Calculated properties

Ag2InSn in P3m1, trigonal / SevenNet-0 (machine-learned potential) (remark: without LO-TO splitting) / highest zone-center phonon: 130 cm⁻¹
Sc2CO in P-6m2, hexagonal / SevenNet-l3i5 (machine-learned potential) / volume: 14 Å³ per atom
dhcp Cu / PET-MAD-S 1.6 (machine-learned potential) / energy relative to the fcc structure: 4.65 meV/atom
BiSbTe3 in R3m, at 1.5 GPa / LDA (remark: doubtful: the gap is so narrow that the bands may be crossed or inverted) / computed band gap: 0.0 eV
Ga3PAs2 in P3m1 / PET-OMat-S (machine-learned potential) / volume: 23 Å³ per atom
In2GaAlO6 in P-6m2, hexagonal, -0.5% biaxial strain in the (0001) plane / PBE0@PBE / computed band gap: 3.9 eV
Zn2SnGeO6 in R3, rhombohedral, +3% uniaxial strain along [0001], other dimensions held / PBEsol / mean distance to the nearest neighbour: 1.961 Å / shortest distance from Ge to its first shell of neighbours: 1.912 Å / longest distance from Ge to its first shell of neighbours: 1.966 Å
HfSi2N4 in R3m / GFN1-xTB (tight binding) / volume: 10 Å³ per atom